Simulation summary

At the harmonic transition-state theory on RPBE//rev-vdW-DF2 level, the reaction chd* → cyclo[CH2CHCHCHCHCH]* + H* on Ir(111) precovered with 1.9 (Cp) per nm² (1.61 nm² cell, chd: 1,3-cyclohexadiene) (remark: the layer has a lower arrangement that the search missed; any barrier to entering the layer is left out; may be too fast, as any rise to the separated fragments isn't counted) shows a log₁₀ of the reaction probability per gas-surface collision at 300 °C, without blocking by the layer of -10.3.
According to r²SCAN, a pair of substitutional copper (replacing ruthenium) and interstitial carbon atoms in Ru in P6_3/mmc (96-site supercell, 3.31 Å apart, sharing 3 host neighbours, C beside 6 Ru) has an excess relaxation volume of the pair over the two separated defects combined of -0.1 Å^3, a maximum host-atom displacement of 0.12 Å, a q_Bader(Cu) of 0.07 e, a shortest copper-ruthenium distance of 2.63 Å, a Cu off-site displacement of 0.03 Å and a q_Bader(C) of -0.84 e.
At the ωB97M-V//ωB97X-D3(BJ) level, the gas-phase dissociative electron attachment e⁻ + Co(iPr-amd)2 → Co(iPr-amd) + iPr-amd⁻ (iPr-amd: N,N'-diisopropylacetamidinato) (remark: not checked against measurements) shows a thermochemical onset at 0 K of 2.36 eV.
At the transition-state theory on HSE06-D3(BJ)//r2SCAN+rVV10 level, the reaction Si2H6(g) + H* → Si2H5* + H2(g) (exchange with a surface group; the molecule's Si atom gives one of its own H atoms to the leaving group, and takes the surface's) at a surface Sn atom next to Ge on (2×1) phase of H-covered Ge(001) (2.56 nm² cell) (remark: not checked against measurements) shows a log10(rate/s⁻¹) per free site from the gas at 1 Torr, 300 °C of -11.5, a log10(rate/s⁻¹) per free site from the gas at 1 Torr, 400 °C of -9.2, a log10(rate/s⁻¹) per free site from the gas at 1 Torr, 500 °C of -7.5, a lg(k/s⁻¹), adsorbed state → TS, at 300 °C of -5.1, a lg(k/s⁻¹), adsorbed state → TS, at 400 °C of -2.2 and a lg(k/s⁻¹), adsorbed state → TS, at 500 °C of -0.1.
At the rev-vdW-DF2 level, a vacancy of Sn beside an adatom of H in free-standing monolayer 1T-SnS2 (remark: not checked against measurements) shows a formation energy of the neutral defect, referenced to H2 gas and α-Sn of 3.19 eV.
At the HISS level, Ga at the Al site near the Al0.25Ga0.75N(0001) interface with Al2O3 on top (4.8 Å into the amorphous Al2O3 from interface 1, the Ga face, (0001), of Al0.25Ga0.75N against Al2O3, at a site bonded to 4 O, Fermi level at the VBM of Al0.25Ga0.75N, against α-Ga and fcc Al) (remark: one site in one model; a hybrid's energy for a metal is a doubtful reference; not checked against measurements) shows an E_f (q = 0) of 2.88 eV, an E_f (q = -1) of 7.61 eV and an E_f (q = -2) of 11.52 eV.
According to harmonic transition-state theory on RPBE//rev-vdW-DF2, the reaction SiH4* → SiH3* + H* on Mo(110) precovered with 2.3 (Cp) per nm² (1.75 nm² cell) has a log10 kb (s⁻¹ per site, unit coverages) at 300 °C of 9.0 and a log₁₀ of the reaction probability per gas-surface collision at 300 °C, without blocking by the layer of 0.0.
At the RPBE//rev-vdW-DF2 level, the reaction Al(CH3)2Cl* → Al(CH3)Cl* + CH3* on Al-terminated RuAl(100) precovered with 1.9 chd per nm² (1.61 nm² cell, chd: 1,3-cyclohexadiene) shows an activation energy from the adsorbed reactant of 0.92 eV and an ETS relative to the gas-phase reactant of 0.44 eV.